First-principles data

| compound | symmetry | method | plasma frequency [eV] | rms band velocity at the Fermi level [×10⁵ m/s] | product of electrical resistivity ρ and carrier mean free path λ [×10⁻¹⁶ Ω m²] | minimum plasma frequency [eV] | maximum plasma frequency [eV] | electrical resistivity times electron mean free path (ρ·λ) for transport along the best axis [×10⁻¹⁶ Ω m²] |
|---|---|---|---|---|---|---|---|---|
| La$_3$MgAg$_4$ | P4/mmm | r²SCAN | 4.36 | 4.84 | 13.3 | 3.79 | 4.62 | 11.7 |
| Zr$_5$Fe$_4$Zn | P4/mmm | r²SCAN | 2.97 | 3.17 | 19.0 | 1.87 | 3.39 | 14.7 |
| CaFe$_2$Al$_2$B | P4/mmm | r²SCAN | 2.83 | 3.23 | 20.9 | 2.19 | 3.10 | 18.3 |
| MgNb$_2$Rh$_2$ | P4/mbm | r²SCAN | 3.58 | 3.55 | 14.7 | 3.06 | 4.44 | 9.60 |
| Sc$_5$HfC$_4$ | C2/m | r²SCAN | 1.85 | 3.21 | 53.9 | 1.09 | 2.23 | 38.8 |
| Ir$_3$Ge$_2$P$_2$ | P2$_1$/c | r²SCAN | 3.16 | 4.25 | 22.2 | 2.45 | 3.55 | 16.8 |
| Ba$_2$IrN | P4/mmm | r2SCAN+rVV10 | 3.71 | 4.59 | 18.7 | 2.49 | 5.37 | 10.4 |
| Ca5(PO4)3 | P63/m | r²SCAN | 1.18 | 4.10 | 149 | 0.15 | 2.03 | 50.1 |